Calculated properties

According to binary-encounter-Bethe (BEB) theory on Hartree-Fock orbitals with an ωB97M-V threshold, gaseous Al(MeCp)Me2 (name: dimethyl(methylcyclopentadienyl)aluminium) (remark: this method missed its lab check) has a maximum total electron-impact ionization cross section of 22.3 Å².